DFT results

compound	symmetry	theory	E_f [eV atom⁻¹]	lab value
Mg3As2	R-3c	r²SCAN	-0.72	Mg3As2 (cubic, Ia-3): formation enthalpy = -421 kJ/mol
AlFe2Tc4Ge	#166	PBE	-0.12	-
BiAgO2	#11	r²SCAN	-0.84	-
NiCa2B2N2	#115	PBE	-0.73	-
Be2RhMn	#225	r²SCAN	-0.49	-
AuPo2Cl	Cmcm	r2SCAN+rVV10	-0.34	-
TaBiSr2O6	#2	HSE06	-2.58	-
CoTiSi	#189	r²SCAN	-0.74	-
LuCuHgSe3	R3m	PBE	-0.77	-
Ag3CuDyLi3	#99	r²SCAN	-0.15	-
CuSe	#187	r²SCAN	-0.18	CuSe (P63/mmc): formation enthalpy = -39.5 kJ/mol (298 K)
anti-Ruddlesden-Popper Na4OI2	-	r²SCAN	-1.46	-